Simulation summary

gas-phase dissociative electron attachment e⁻ + MoO2Cl(NEt2) → MoO2(NEt2) + Cl⁻; PBE0-D3(BJ)//ωB97X-D3(BJ) (remark: not checked against measurements); thermochemical reaction threshold ΔE(0 K) 0.83 eV
gas-phase EI fragmentation pathway RuOF + e⁻ → RuF + O⁺ + 2e⁻; r2SCAN-D4//ωB97X-D3(BJ) (remark: not checked against measurements; a ground state's spin is unsure); thermochemical reaction threshold ΔE(0 K) 19.05 eV
Cl⁻ formation from gaseous MoF₄Cl₂ by electron-induced ion-pair dissociation, leaving MoF₄Cl⁺; B2GP-PLYP-D3(BJ)//ωB97X-D3(BJ) (remark: not checked against measurements); thermochemical reaction threshold ΔE(0 K) 8.06 eV
ion-pair production in the gas phase (e + Mo(CO)₃(NH₃) → NH₃⁺ + Mo(CO)₃⁻ + e); r2SCAN-D4//ωB97X-D3(BJ) (remark: not checked against measurements); thermochemical reaction threshold ΔE(0 K) 9.87 eV
electron-attachment-induced fragmentation of vapor-phase FCN into CF⁻ and neutral N, parent molecule: cyanogen fluoride; B2GP-PLYP-D3(BJ)//ωB97X-D3(BJ) (remark: not checked against measurements); thermochemical reaction threshold ΔE(0 K) 6.77 eV
gas-phase dissociative electron attachment e⁻ + ZnEt2(PMe3) → ZnEt(PMe3) + C2H5⁻; B2GP-PLYP-D3(BJ)//ωB97X-D3(BJ) (remark: not checked against measurements); thermochemical reaction threshold ΔE(0 K) 3.14 eV
gas-phase dissociative electron attachment e⁻ + CH2OMe → OCH3 + CH2⁻, parent molecule: methoxymethyl radical; r2SCAN-D4//ωB97X-D3(BJ) (remark: not checked against measurements); thermochemical reaction threshold ΔE(0 K) 3.37 eV
the gas-phase dissociative electron attachment e⁻ + SiMeI2 → SiMeI⁻ + I; B2GP-PLYP-D3(BJ)//ωB97X-D3(BJ) (remark: not checked against measurements); thermochemical reaction threshold ΔE(0 K) 0.85 eV
the gas-phase ion-pair formation e⁻ + AlOF2 → AlF2⁺ + O⁻ + e⁻; PBE0-D3(BJ)//ωB97X-D3(BJ) (remark: not checked against measurements); thermochemical reaction threshold ΔE(0 K) 11.84 eV
gas-phase dissociative electron attachment e⁻ + InMe(iPr) → InMe + iPr⁻; CCSD(T)//ωB97X-D3(BJ) (remark: not checked against measurements); thermochemical reaction threshold ΔE(0 K) 0.94 eV
gas-phase dissociative ionization e⁻ + ReO2(NMe2) → ReO(NMe2)⁺ + O + 2 e⁻; ωB97M-V//ωB97X-D3(BJ) (remark: not checked against measurements); thermochemical reaction threshold ΔE(0 K) 14.59 eV
gas-phase negative ion formation via e⁻ + TiH₂ → TiH + H⁻; B2GP-PLYP-D3(BJ)//ωB97X-D3(BJ) (remark: not checked against measurements); thermochemical reaction threshold ΔE(0 K) 2.14 eV
gas-phase dissociative electron attachment e⁻ + Ru(PhEt)(chd) → Ru(chd)⁻ + PhEt, PhEt: ethylbenzene, chd: 1,3-cyclohexadiene; B2GP-PLYP-D3(BJ)//ωB97X-D3(BJ) (remark: not checked against measurements); thermochemical reaction threshold ΔE(0 K) 3.25 eV
gas-phase dissociative electron attachment e⁻ + Ti(OMe)4 → Ti(OMe)3⁻ + OCH3; r2SCAN-D4//ωB97X-D3(BJ) (remark: not checked against measurements); thermochemical reaction threshold ΔE(0 K) 4.09 eV
gas-phase dissociative electron attachment e⁻ + TaCl5(NCMe) → TaCl4(NCMe) + Cl⁻, NCMe: acetonitrile; r2SCAN-D4//ωB97X-D3(BJ) (remark: not checked against measurements); thermochemical reaction threshold ΔE(0 K) 0.15 eV
gas-phase dissociative ionization e⁻ + ZrCl3(acac) → ZrCl3⁺ + acac + 2 e⁻, acac: acetylacetonato; ωB97M-V//ωB97X-D3(BJ) (remark: not checked against measurements); thermochemical reaction threshold ΔE(0 K) 13.03 eV
electron-impact cracking of LaO(OH) gas to La(OH)⁺ + O + 2e⁻; PBE0-D3(BJ)//ωB97X-D3(BJ) (remark: not checked against measurements); thermochemical reaction threshold ΔE(0 K) 12.39 eV
the gas-phase dissociative electron attachment e⁻ + WMe4 → WMe3⁻ + CH3; B2GP-PLYP-D3(BJ)//ωB97X-D3(BJ) (remark: not checked against measurements); thermochemical reaction threshold ΔE(0 K) 2.84 eV
gas-phase ion-pair formation e⁻ + WF5(SMe) → WF4(SMe)⁺ + F⁻ + e⁻; ωB97M-V//ωB97X-D3(BJ) (remark: not checked against measurements); thermochemical reaction threshold ΔE(0 K) 9.27 eV
the gas-phase dissociative ionization e⁻ + CuCl(thf) → Cu(thf) + Cl⁺ + 2 e⁻, thf: tetrahydrofuran; r2SCAN-D4//ωB97X-D3(BJ) (remark: not checked against measurements); thermochemical reaction threshold ΔE(0 K) 17.95 eV
gas-phase dissociative ionization e⁻ + SnCl3(NEtMe) → SnCl3 + NEtMe⁺ (rearranged) + 2 e⁻; B2GP-PLYP-D3(BJ)//ωB97X-D3(BJ) (remark: not checked against measurements); thermochemical reaction threshold ΔE(0 K) 7.72 eV
electron-impact cracking of CF₄ gas to CF₃⁺ + F + 2e⁻; r2SCAN-D4//ωB97X-D3(BJ); thermochemical reaction threshold ΔE(0 K) 14.51 eV
gas-phase EI fragmentation pathway WCl₃Br₂ + e⁻ → WCl₃Br + Br⁺ + 2e⁻; B2GP-PLYP-D3(BJ)//ωB97X-D3(BJ) (remark: not checked against measurements); thermochemical reaction threshold ΔE(0 K) 13.98 eV
the gas-phase dissociative electron attachment e⁻ + VO2 → VO⁻ + O; B2GP-PLYP-D3(BJ)//ωB97X-D3(BJ) (remark: not checked against measurements; spin-contaminated); thermochemical reaction threshold ΔE(0 K) 4.79 eV
gas-phase dissociative ionization e⁻ + Y(MeCp)3 → Y(MeCp)2⁺ + MeCp + 2 e⁻; r2SCAN-D4//ωB97X-D3(BJ) (remark: not checked against measurements); thermochemical reaction threshold ΔE(0 K) 8.43 eV
I⁻ formation from gaseous SiBr₂I₂ by electron-induced ion-pair dissociation, leaving SiBr₂I⁺; B2GP-PLYP-D3(BJ)//ωB97X-D3(BJ) (remark: not checked against measurements); thermochemical reaction threshold ΔE(0 K) 7.40 eV
the gas-phase dissociative electron attachment e⁻ + WF(OH) → W(OH) + F⁻; CCSD(T)//ωB97X-D3(BJ) (remark: not checked against measurements; a ground state's spin is unsure); thermochemical reaction threshold ΔE(0 K) 2.94 eV
the gas-phase dissociative ionization e⁻ + In(AsH3) → In⁺ + AsH3 + 2 e⁻; r2SCAN-D4//ωB97X-D3(BJ) (remark: not checked against measurements); thermochemical reaction threshold ΔE(0 K) 6.03 eV
electron-attachment-induced fragmentation of vapor-phase CoFCl into CoF⁻ and neutral Cl; PBE0-D3(BJ)//ωB97X-D3(BJ) (remark: not checked against measurements); thermochemical reaction threshold ΔE(0 K) 2.89 eV
gas-phase negative ion formation via e⁻ + IrOBr → IrBr + O⁻; CCSD(T)//ωB97X-D3(BJ) (remark: not checked against measurements; some of this molecule's thresholds have a large triples correction; spin-contaminated); thermochemical reaction threshold ΔE(0 K) 3.95 eV
gas-phase negative ion formation via e⁻ + CrO(OH) → Cr(OH) + O⁻; r2SCAN-D4//ωB97X-D3(BJ) (remark: not checked against measurements); thermochemical reaction threshold ΔE(0 K) 4.13 eV
the gas-phase ion-pair formation e⁻ + MeOCH2CH2OMe → CH3OCH2CH2O⁺ (as loosely held pieces) + CH3⁻ + e⁻, parent molecule: 1,2-dimethoxyethane; B2GP-PLYP-D3(BJ)//ωB97X-D3(BJ) (remark: not checked against measurements); thermochemical reaction threshold ΔE(0 K) 9.08 eV